First-principles data

* MoBa2O4 [I4/mmm], (001) surface, film thickness 6.7 Å: HSE06 (remark: doubtful: it includes the strain energy of another functional's geometry) E_surf 0.44 J m-2
* AlMgB4 [P6/mmm], (11-20) surface, film thickness 9.1 Å: PET-OMat-S (machine-learned potential) E_surf 2.36 J m-2
* GaZn2Au2Sc [P-3m1], (10-10) surface, film thickness 11.6 Å: r2SCAN E_surf 1.11 J m-2
* NiCo2Fe2 [R3m], (11-20) surface, film thickness 7.4 Å: HSE12s (remark: doubtful: it includes the strain energy of another functional's geometry) E_surf 1.44 J m-2
* Sr4Au2N [I4/mmm], (100) surface, 10.1 Å film: r2SCAN E_surf 0.48 J m-2
* La2Sc4Ge3O2 [I4/mmm], (101) surface, 8.4 Å film: LDA (remark: doubtful: it includes the strain energy of another functional's geometry) E_surf 1.40 J m-2
* Zr5Mg4 [I4/mmm], (100) surface, film thickness 14.1 Å: HSE06 (remark: doubtful: it includes the strain energy of another functional's geometry) E_surf 1.53 J m-2
* VKCl6 [F-43m], (110) surface, film thickness 10.2 Å: LDA (remark: doubtful: it includes the strain energy of another functional's geometry) E_surf 0.10 J m-2
* ZrPbF6 [Cmme], (110) surface, film thickness 15.6 Å: HSE06 E_surf 0.26 J m-2
* Sn2CaK2S4 [C2/m], (100) surface, film thickness 6.5 Å: PET-OMAD-S (machine-learned potential) E_surf 0.35 J m-2
* SnGeTe2 [Cm], (010) surface, film thickness 8.6 Å: HSE06 (remark: doubtful: it includes the strain energy of another functional's geometry) E_surf 0.16 J m-2
* Sr2MgS3 [P-3m1], (10-10) surface, 3.5 Å film: r2SCAN E_surf 0.99 J m-2